Computed values

[r2SCAN+rVV10] clean (0001) surface of ruthenium, reaction HfCp(NMe2)3 → C11H22HfN3* + H* (by C-H scission; HfCp(NMe2)3 = (cyclopentadienyl)tris(dimethylamido)hafnium) at a full inhibitor layer of benzenethiol (bound by PhSH → C6H5S* + ½ H2; 1.9 per nm²), less one molecule per cell,, in-plane cell area 1.57 nm² (remark: an unconfirmed saddle; the inhibitors move aside, over an unknown barrier): q_Bader of the reacting Ru atom at the transition state = 0.07 e, q_Bader of the reacting C atom at the transition state = 0.20 e, q_Bader of the reacting H atom at the transition state = -0.02 e